DFT results

crystal & system & theory & remark & smallest-magnitude principal component of A(²⁷Al) [MHz] & intermediate-magnitude principal component of A(²⁷Al) [MHz] & principal ²⁷Al hyperfine coupling of largest magnitude [MHz] \\
\hline
aluminum nitride (AlN) & Zr substitutional on Al complexed with an O substitutional on N, charge 0, spin 1, about Cs symmetry, nucleus: Al with 4 N at 1.87 to 1.91 Å, 2.9 Å from the atom with the most spin, mean of 2 alike & HSE06 & the ground state is unsure; the isotropic part lacks core polarization & 5.59 & 5.67 & 7.67 \\
corundum (Al$_2$O$_3$) & Ga substitutional on Al complexed with a C substitutional on Al, charge +3, spin 1, about C1 symmetry, nucleus: Al with 6 O at 1.83 to 2.00 Å, 3.26 Å from the atom with the most spin & HSE06 & the isotropic part lacks core polarization & -13.6 & -15.1 & -15.7 \\